With SevenNet-0 (machine-learned potential), we obtain for tetragonal Sr2CaAl (P4mm) (remark: doubtful: it relaxed to a cell whose proportions differ from the given one's by over 8%; without LO-TO splitting) a maximum zone-center phonon frequency (no LO-TO splitting) of 175 1/cm. With HSE, we obtain for tetragonal Ca4GeAs (P4/mmm) (in the Ca4SnAs lattice) an average DOS within approximately ±0.2 eV of the Fermi level of 0.396 states/eV per atom.